DFT results

[HSE06] Pb4Se5Sr (space group Immm): hole mass (harmonic mean over directions) = 0.203 m_e, shear modulus (Hill average) = 28.20 GPa, Young's modulus (Hill average) = 71.08 GPa, Poisson's ratio (Hill average) = 0.260, longitudinal speed of sound in a polycrystal = 3.446 km/s, transverse speed of sound in a polycrystal = 1.962 km/s
[PBEsol] Au2ClCsHRb3 (space group Pm) (remark: doubtful): hole mass (harmonic mean over directions) = 0.963 m_e
[r²SCAN+D3(BJ)-ATM] BBaCaFO3 (space group P-6): hole mass (harmonic mean over directions) = 1.699 m_e
[HSE06] Ag2Ga2S3Te (space group C2): hole mass (harmonic mean over directions) = 0.392 m_e